DFT results

formula & symmetry & case & method & remark & result & expt. \\
\hline
cubic NiCuAl2(110) surface & No. 225 & 10.3 Å film & HISS & - & theoretical electronic band gap 0.00 eV & - \\
tetragonal CeOBiS2(100) surface & No. 129 & 6.0 Å film & DFT-PBEsol & - & vacuum work function 3.95 eV & - \\
Hf2TaS5Te & P3m1 & Nb substituting for Hf (6-fold site), 1 in 8 & r2SCAN+D3(BJ) & - & a-axis length 3.556 Å; cell length c 18.21 Å; mean dopant–neighbour distance over the 6 closest atoms 2.493 Å; relative variation of the volume per atom -1.318 % & - \\
monoclinic SbAsO3 & No. 14 & ultrathin sheet, 1 layer & HSE06+D3 & - & cleavage energy 0.23 J/m² & - \\
Rb2VCl4Br2 & I4/mmm & (100) surface, 10.6 Å film & DFT-r2SCAN & - & theoretical electronic band gap 0.52 eV & - \\
orthorhombic Mg2Ag3In & No. 65 & - & HISS & - & DOS within ~0.4 eV of EF 0.182 states/eV per atom & - \\
Cu2B2S2TeSe & C2 & - & PBEsol+D3(BJ) & - & theoretical electronic band gap 1.16 eV & - \\
monoclinic La2Ni3Ga2 & No. 11 & substitutional Al impurity at the Ga site, 1 in 8 & DFT-HSE06 & - & DOS within ~0.4 eV of EF 0.498 states/eV per atom & - \\
cubic dysprosium monosulfide (DyS) & No. 225 & - & DFT-r2SCAN & not the ground state & DOS within ~0.2 eV of EF 2.976 states/eV per atom; mean Fermi speed 0.719 10⁵ m/s; spin polarisation near the Fermi level -91.09 %; highest spin magnetic moment among all atomic sites 4.327 μ_B & - \\
triclinic In6Al2P5As3 & No. 1 & substitutional N impurity at the P site (site 3 of 5), 1 in 10 & DFT-PBEsol & - & ΔE_sub 1.05 eV & - \\
rhombohedral La2Sc3 & No. 166 & - & DFT-r2SCAN & - & DOS within ~0.2 eV of EF 1.139 states/eV per atom & - \\
tetragonal Ni8Cu(110) surface & No. 139 & 10.4 Å film & MEAM (force field) & - & surface energy γ 1.92 J/m² & - \\
tetragonal Rb2PtBr2I4 & No. 139 & substitutional Se impurity at the Br site, 1 in 8 & DFT-HSE06 & doubtful: it includes the strain energy of another functional's geometry & ΔE_sub 1.63 eV & - \\
trigonal Ba3Ti2SnO9 & No. 164 & neutral Ba vacancy (site 2 of 2), 30-atom cell & DFT-r2SCAN & - & mean radial displacement of the defect's first coordination shell (positive outward) 0.016 Å; maximum host-atom displacement 0.092 Å & - \\
trigonal Sr3NbFe2O9 & No. 164 & neutral O self-interstitial, 45-atom cell, from the pure elements & DFT-HSE06 & doubtful: it includes the strain energy of another functional's geometry & ΔEf 1.58 eV & - \\
tetragonal MoMnFeAl & No. 99 & substitutional Ti impurity at the Mn site, 1 in 8 & DFT (LDA) & - & DOS within ~0.4 eV of EF 0.772 states/eV per atom & - \\
monoclinic HfZrSSe3 & No. 8 & ultrathin sheet, 2 layers & SCAN & - & electron affinity (EA) 5.15 eV & - \\
Hf2CoNi3Si4 & P-4m2 & - & DFT-PBEsol & - & K0 190 GPa & - \\
monoclinic Pb3GeSe4 & No. 6 & - & DFT-HSE06 & doubtful: it includes the strain energy of another functional's geometry & energy relative to the composition-weighted average of GeSe and PbSe in their R-3m forms 17.18 meV atom⁻¹ & - \\
tetragonal AgCuIn2Te4(100) surface & No. 121 & 9.5 Å film & DFT-PBEsol & - & electron affinity (EA) 4.82 eV & - \\
orthorhombic potassium silver carbonate (KAgCO3) & No. 73 & substitutional Si impurity at the C site, 1 in 4 & DFT-HSE06 & - & ΔE_sub -1.87 eV & - \\
orthorhombic Ir6NiGa5(001) surface & No. 71 & 12.7 Å film & DFT-r2SCAN & - & net magnetic moment μ 0.17 μB per atom & - \\
CrB-type HfAl & Cmcm & (110) surface, 9.3 Å film & DFT-r2SCAN & - & vacuum work function 3.12 eV & - \\
tetragonal Ta6VFe & No. 139 & neutral Fe vacancy, 32-atom cell, from the pure elements & DFT-r2SCAN & - & ΔEf 2.86 eV & - \\
tetragonal AgBiOSe(101) surface & No. 129 & 11.0 Å film & N12 & - & electron affinity (EA) 4.25 eV & - \\
orthorhombic Ti2Ta2Zn & No. 69 & - & PBEsol+DMFT & - & largest long-lived d-shell local moment in the paramagnetic state 0.291 μ_B; largest instantaneous d-electron local moment 1.687 μ_B; m*/m_band 1.191 & - \\
Nb6FeSn2 & P31m & Ga substituting for Sn, 1 in 6 & DFT-r2SCAN & - & a-axis length 7.400 Å; cell length c 3.403 Å; mean dopant–neighbour distance over the 9 closest atoms 2.773 Å; relative variation of the volume per atom -1.411 % & - \\
orthorhombic Ca2In(010) surface & No. 62 & 8.0 Å film & DFT-PBEsol & - & vacuum work function 3.26 eV & - \\
TaV2W3 & P4/mmm & (101) surface, 11.8 Å film & DFT-r2SCAN & - & vacuum work function 3.94 eV & - \\
2H-barium nickelate & No. 194 & - & DFT-PBEsol & - & K0 97 GPa & - \\
orthorhombic UB2C(001) surface & - & 4.1 Å film & SG4 & - & vacuum work function 4.35 eV & - \\
ramsdellite-type titanium dioxide & - & substitutional Se impurity at the O site (site 1 of 2), 1 in 16 & DFT-HSE06 & - & theoretical largest Eg near the Fermi energy 2.521 eV; theoretical energy gap between occupied and unoccupied states 2.521 eV & undoped TiO2 (phase not stated): band gap 3.0 eV (298 K) \\